First-principles data

Ge incorporated on the Zn sublattice (Ge_Zn) in zincblende SeZn (in its lowest form at each charge) was studied in DD-r2SCAN (remark: not checked against measurements), where its charge-state transition level (2+/1+) referenced to the VBM equals 1.23 eV, its pressure coefficient of ε(+2/+1) − EV equals 1 meV/GPa and its pressure dependence of the (+2/+1) level depth below EC, d(EC − ET)/dP equals 69 meV/GPa.

Ca on Al's site next to Hf on Al's site in wurtzite AlN in P63mc (in its lowest form at each charge) was studied in r2SCAN (remark: its two charges lie on unlike sites or axes; not checked against measurements), where its charge-state transition level (1+/0) referenced to the VBM equals 0.21 eV, its pressure coefficient of ε(+1/0) − EV equals 3 meV/GPa and its pressure dependence of the (+1/0) level depth below EC, d(EC − ET)/dP equals 40 meV/GPa.

B incorporated on the Si sublattice paired with Cl incorporated on the C sublattice (B_Si–Cl_C) in 4H-CSi (in its lowest form at each charge) was studied in DD-r2SCAN (remark: not checked against measurements), where its charge-state transition level (1+/0) referenced to the VBM equals 2.71 eV, its pressure coefficient of ε(+1/0) − EV equals 6 meV/GPa and its pressure dependence of the (+1/0) level depth below EC, d(EC − ET)/dP equals -3 meV/GPa.

Within HSE06, Mo incorporated on the Ga sublattice (Mo_Ga) in beta-Ga2O3 in C2/m (on the Ga site with 6 O neighbours at a mean 2.00 Å, net spin 0 μB at charge +3 and 1 μB at charge +2, in a metastable form at charge +3) is found to have a charge-state transition level (3+/2+) referenced to the VBM of 1.14 eV and a charge-state transition level (3+/2+) under the CBM of 3.07 eV.

Within HSE06, Si incorporated on the Hf sublattice paired with a vacant O site (Si_Hf–Va_O) in HfO4Zr in Pc (on the O site with 2 Hf + 1 Zr neighbours at a mean 2.11 Å, net spin 0 μB at charge 0 and 1 μB at charge -1, in a metastable form at charge -1) (remark: it has rearranged away from the named sites) is found to have a charge-state transition level (0/1-) referenced to the VBM of 5.08 eV and a charge-state transition level (0/1-) under the CBM of 0.54 eV.

an extra Co atom in amorphous Ga2O3 (mean over cells' lowest sites) was studied in DD-PBE0 on r2SCAN geometries (remark: not checked against measurements; a learned potential made the glass; this method may prefer other sites), where its charge-state transition level (3+/2+) referenced to the VBM equals 1.71 eV.

Interstitial Ni in orthorhombic Sb2Se3 in Pnma was studied in G0W0@r2SCAN + r2SCAN+rVV10 relaxation energies (remark: a lower state may be missing; less sure for a partly filled d or f shell; a charge may not be stable; not converged with the cell's size; not checked against measurements), where its charge-state transition level (2+/1+) referenced to the VBM equals 0.36 eV.

Within HSE06, Ni on Ge's site in rutile GeO2 in P42/mnm (net spin 0 μB at charge 0 and 1 μB at charge -1) is found to have a charge-state transition level (0/1-) referenced to the VBM of 1.16 eV and a charge-state transition level (0/1-) under the CBM of 2.61 eV.

Within DD-RSH-CAM, Ta incorporated on the Ge sublattice (Ta_Ge) in Ge4SSe3 in P-1 (an ordered alloy, on the 2i site with 1 S + 2 Se neighbours at a mean 2.53 Å) (remark: spin-orbit coupling matters here, and is left out; less sure for a partly filled d or f shell; a charge may not be stable) is found to have a charge-state transition level (3+/2+) referenced to the VBM of 0.08 eV, a charge-state transition level (3+/2+) under the CBM of 1.34 eV, a charge-state transition level (1-/2-) referenced to the VBM of 1.37 eV and a charge-state transition level (1-/2-) under the CBM of 0.04 eV.

Within r2SCAN, Al on Si's site next to C on N's site in beta-Si3N4 in P63/m (in its lowest form at each charge) (remark: the pair may not be bound; its two charges lie on unlike sites or axes; not checked against measurements) is found to have a charge-state transition level (0/1-) referenced to the VBM of 1.12 eV, a pressure coefficient of ε(0/-1) − EV of 18 meV/GPa and a pressure dependence of the (0/-1) level depth below EC, d(EC − ET)/dP of -3 meV/GPa.

Within HISS, C on O's site in monoclinic ZrO2 in P21/c (on the O site with 3 Zr neighbours at a mean 2.09 Å, net spin 2 μB at charge +2 and 1 μB at charge +1, in a metastable form at charge +1) (remark: one charge is never the lowest (negative U); the spin is unsure; this method missed its lab check) is found to have a charge-state transition level (2+/1+) referenced to the VBM of 3.65 eV and a charge-state transition level (2+/1+) under the CBM of 2.49 eV.

Within HSE06, a Pt interstitial defect (Pt_i) in S3SeZn4 in P-43m (an ordered alloy) (remark: a lower state may be missing; spin-orbit coupling matters here, and is left out; less sure for a partly filled d or f shell; a charge may not be stable; the host's gap may be too narrow; this method missed its lab check) is found to have a charge-state transition level (2+/1+) referenced to the VBM of 0.70 eV, a charge-state transition level (2+/1+) under the CBM of 2.33 eV, a charge-state transition level (1+/0) referenced to the VBM of 0.71 eV and a charge-state transition level (1+/0) under the CBM of 2.32 eV.

Within HSE06, interstitial N in ZrSiO4 in I41/amd (remark: a lower state may be missing; an unsure finite-size correction; the carriers may be the host's own; a charge may not be stable; the host's gap may be too narrow; this method missed its lab check) is found to have a charge-state transition level (5+/3+) referenced to the VBM of 0.57 eV and a charge-state transition level (5+/3+) under the CBM of 5.89 eV.

Within HSEsol, Ga incorporated on the Mg sublattice paired with Li incorporated on the Mg sublattice (Ga_Mg–Li_Mg) in rocksalt MgO (in its lowest form at each charge) (remark: the pair may not be bound; not checked against measurements) is found to have a charge-state transition level (0/2-) referenced to the VBM of 6.25 eV, a pressure coefficient of ε(0/-2) − EV of 56 meV/GPa and a pressure dependence of the (0/-2) level depth below EC, d(EC − ET)/dP of 7 meV/GPa.

Within r2SCAN+rVV10 with HSE06 band edges, Sb incorporated on the Se sublattice (Sb_Se) in MgSe2Zn in P-4m2 (an ordered alloy) (remark: the host's gap may be too narrow; this method missed its lab check) is found to have a charge-state transition level (1+/0) referenced to the VBM of 0.62 eV, a charge-state transition level (1+/0) under the CBM of 2.33 eV, a charge-state transition level (0/1-) referenced to the VBM of 1.61 eV and a charge-state transition level (0/1-) under the CBM of 1.33 eV.

Within G0W0@r2SCAN + r2SCAN relaxation energies, P incorporated on the N sublattice (P_N) in N5Ta3 in Cmcm (on the 8f site with 4 Ta neighbours at a mean 2.12 Å) (remark: not converged with the cell's size; not checked against measurements) is found to have a charge-state transition level (4+/2+) referenced to the VBM of 1.61 eV.